Computed values

Q: What does PBEsol give for InMoO₄F in C2/m (-3% uniaxial strain along [001])?
A: The static εr is 6.2.

Q: What does r2SCAN give for Sr3Ca3GeO8 in C2/m?
A: The theoretical band gap Eg is 2.42 eV.

Q: What does SOGGA11 give for SbRuO₃ in R3c (on the lattice of SbCrO3)?
A: The near-Fermi-level density of states (DOS, window half-width ≈ 0.4 eV) is 0.595 states/eV per atom.

Q: What does MACE-MPA-0 (machine-learned potential) give for KRbAl₂O₄ in I-4?
A: The cell volume per atom is 15.6 Å3/atom.

Task: estimate the r2SCAN result for TiAs in P6₃/mmc (at 7.5 GPa).
Answer: room-temperature resistivity 29.8 μΩ-cm

Task: estimate the HSE06 result for CuCdAlS₃ in Cm (+1% biaxial strain in the (001) plane).
Answer: theoretical direct band gap 1.928 eV, energy difference ΔE with respect to the unstrained lattice 1.228 meV per atom and average of the two in-plane principal stresses (tension taken as positive) 0.939 GPa

Q: What does PET-OMat-S (machine-learned potential) give for Mg6TlGaN in F-43m?
A: The G_Hill is 26.73 GPa, the Young's modulus E in the Hill approximation is 67.94 GPa, the maximum phonon frequency at Γ (simulation cell) is 438.9 1/cm, the formation energy referenced to the Fm-3m phases of Mg₆Tl₂N and Mg₆Ga₂N is 6.932 meV per atom, the ν_VRH is 0.271 and the polycrystalline longitudinal elastic wave velocity vl is 4.483 km/s.

Q: What does GFN1-xTB (tight binding) give for TiSi3C4 in P3m1?
A: The bulk modulus B0 is 189 GPa.

Q: What does HSE06+D3(BJ) give for Ti₃S₅Se in R3?
A: The theoretical band gap Eg is 0.25 eV.

Q: What does r2SCAN0 give for AgCuIn₂Se₂Te₂ in C2?
A: The theoretical band gap Eg is 1.75 eV.

Task: estimate the optB88-vdW result for MgLa₃Y₂ in P4/mmm.
Answer: near-Fermi-level density of states (DOS, window half-width ≈ 0.2 eV) 1.462 states/eV per atom

Q: What does PBEsol give for Cu3SbTe3S in R3m?
A: The polycrystalline longitudinal elastic wave velocity vl is 3.626 km/s, the vt (polycrystal) is 1.502 km/s and the Debye characteristic temperature from elastic data is 173.1 K.

Q: What does HSE06+BSE give for palmierite-type Ba₃V₂O₈ (-0.75% uniaxial strain along [1-100]) (remark: doubtful: the result may have an error that comes from the set-up or the analysis)?
A: The lowest dipole-allowed exciton energy is 4.030 eV.

Q: What does PBEsol give for Ca₃In₆Bi₂Sb in C2/m?
A: The cell volume per atom is 26.6 Å3/atom.

When unstrained Mo2N (phase not stated) is measured, the band gap is 0 eV (a metal, no gap).
Task: estimate the rSCAN result for Mo2N in P-31m (on the lattice of V2N).
Answer: theoretical band gap Eg 0.00 eV

Task: estimate the DD-r2SCANH result for Cs₂TiBr₆ in Fm-3m (on the lattice of Cs2ZrBr6).
Answer: theoretical direct band gap 4.163 eV

Task: estimate the LDA result for Cs₂H₂S in I4/mmm.
Answer: E_f -0.76 eV per atom

Q: What does PET-MAD-S 1.6 (machine-learned potential) give for RuPtCuAl₃ in Amm2 (remark: without LO-TO splitting)?
A: The ω_max(Γ) is 406 1/cm.

Task: estimate the HSE06 result for MgHg₂Zn₃S₆ in P3m1 (at 2 GPa).
Answer: softest optical mode frequency at q = 0 (negative if unstable) 21.72 1/cm

Task: estimate the PBEsol result for Zr₂Si₃C₅ in I-4m2.
Answer: bulk modulus B0 183 GPa

Q: What does OFR2 give for SrAlSi in I4₁md (on the lattice of SrGaSi)?
A: The near-Fermi-level density of states (DOS, window half-width ≈ 0.2 eV) is 0.418 states/eV per atom.

Q: What does PBEsol give for Ba₂HFCl₂ in P-4m2?
A: The conduction-band effective mass is 0.56 m₀.

Q: What does PBEsol give for SrS₃ in Pc (remark: doubtful)?
A: The static εr is 9.7.

Task: estimate the HSE06 result for Y₃ZnCu₂ in P4/mmm.
Answer: cell volume per atom 21.9 Å3/atom

Task: estimate the r2SCAN-L result for LaNi2As2 in I4/mmm.
Answer: cell volume per atom 17.5 Å3/atom

Q: What does mBJ give for Zn₃S₂Se in I-4m2?
A: The theoretical band gap Eg is 3.29 eV.

Task: estimate the r2SCAN result for GaGeP in P3m1.
Answer: directionally averaged hole effective mass (harmonic mean) 0.152 m₀

Q: What does PET-OMat-S (machine-learned potential) give for InGa₂Se₂ in Cm (on the lattice of InGa2Te2) (remark: without LO-TO splitting)?
A: The ω_max(Γ) is 141 1/cm.

Q: What does r2SCAN give for Cd₇S₄TeSe₂ in Cm?
A: The cell volume per atom is 27.6 Å3/atom.

Task: estimate the MACE-MPA-0 (machine-learned potential) result for GaAl₄As₅ in I-4.
Answer: Debye characteristic temperature from elastic data 347.5 K

Experimentally, PbSe (rocksalt, Fm-3m) has a smallest direct gap of 0.29 eV (300 K).
Q: What does HSE06 give for PbSe in P3m1?
A: The theoretical direct band gap is 1.726 eV.

Q: What does r2SCAN+SOC give for MoGa₂Al in I4/mmm?
A: The cell volume per atom is 14.8 Å3/atom.